| Crystal | Space group | Theory | G0W0 band narrowing at the Fermi level (r2SCAN starting point) [%] | Occupied bandwidth from G₀W₀ on top of r²SCAN [eV] | G0W0 quasiparticle weight at the Fermi level (r2SCAN starting point) |
|---|---|---|---|---|---|
| Tl$_2$Rb$_2$Br$_5$ | Ima2, No. 46 | G0W0 from r²SCAN | -31 | 7.52 | 0.609 |
| PbAl$_5$Ba$_5$ | P$\bar{6}$m2, No. 187 | G0W0 from r²SCAN | 0.00 | 5.99 | 0.688 |
| BiHgLi$_2$ | F$\bar{4}$3m, No. 216 | G0W0 from r²SCAN | 1 | 6.15 | 0.727 |
| RbSrNb2O6 | P4/mmm | G0W0 from r²SCAN | 8 | 0.69 | 0.629 |